Simulation summary

BaPbMgN6Ge6O6 (space group R3)
functional: HSE06
mixing energy relative to Ba₂MgN₆Ge₆O₆ and Pb₂MgN₆Ge₆O₆ in the R3̄ structure: 3.962 meV per atom